Simulation summary

[Boltzmann equation in the hybrid HSE06+D3] W2Si3As3SeS3 [P-6], temperature: 300: average κL at 300 K (HSE06, BTE) = 42.33 W/mK, smallest eigenvalue of κ_lat (HSE06, phonon BTE, T = 300 K) = 2.91 W/mK, κph anisotropy ratio (max/min, 300 K, HSE06-BTE) = 21.34, HSE06-BTE average phonon linewidth normalized by frequency at 300 K = 0.20 %, coherence fraction κC/κL at 300 K (HSE06, BTE) = 0.49 %
[DFT (r2SCAN)] CaTi2O4 [Cmcm], spin-orbit: if heavy: r2SCAN resistivity of a square wire of width 8 nm at 300 K, including any spin-orbit correction = 105.2 uOhm cm
[r²SCAN+rVV10] Cd4AsI5 [P3m1]: mean atomic volume = 35.1 A^3/atom
[DFT (PBEsol)] W4Al3B4 [Immm]: mean atomic volume = 11.3 A^3/atom
[vdW-DF3-opt2] Nb4C3Cl2 [P-3m1]: mean atomic volume = 13.8 A^3/atom
[DFT (r2SCAN)] MgAs2O6 [P-31m], temperature: 300: lattice thermal conductivity along [001] at 300 K obtained by solving the BTE with r2SCAN force constants = 9.38 W/mK
[r²SCAN+U+rVV10] NiGaAlO4 [P4122]: density = 5.44 g/cm3, decomposition energy ΔEd (compound minus competing phases) = -27 meV/atom
[Boltzmann equation in r²SCAN+rVV10] PbSn3Se4 [Pm], temperature: 300: r2SCAN BTE lattice thermal conductivity at 300 K, averaged over x, y and z = 1.21 W/mK, minimum principal component of κph(300 K) from the BTE at the r²SCAN level = 0.61 W/mK, lattice thermal conductivity anisotropy ratio κ_max/κ_min at 300 K (BTE, r2SCAN) = 3.16, mean fractional phonon linewidth at T = 300 K from r²SCAN Boltzmann transport calculations = 2.26 %, wave-like tunneling fraction of the lattice thermal conductivity at 300 K from the Boltzmann transport equation with r2SCAN = 7.28 %
[DFT (r2SCAN)] RuSiSe(010) surface [Pmn21]: surface energy = 1.21 J m-2
[DFT (r2SCAN)] ordered Sn0.2Si0.8 [Cmcm]: mean atomic volume = 23.1 A^3/atom
[DFT (r2SCAN)] Sc5Ta2B12 [C2/m]: total magnetic moment per atom = 0.00 μB/atom
[DFT (r2SCAN)] ordered Sn0.75Ge0.25O2 [Immm]: density = 6.75 g/cm3, decomposition energy ΔEd (compound minus competing phases) = 34 meV/atom, atomization energy per atom = 4.81 eV per atom
[HSE06+D3] AsTeBr [R3m]: mean atomic volume = 27.3 A^3/atom
[r²SCAN+rVV10] CsGaSb2 [Pna21]: E_form = -0.45 eV per atom
[DFT (r2SCAN)] Y4Ga2N [I4/mmm]: bulk elastic modulus = 77 GPa
[DFT (PBEsol)] CaPdSi3 [I4mm]: calculated band gap = 0.00 eV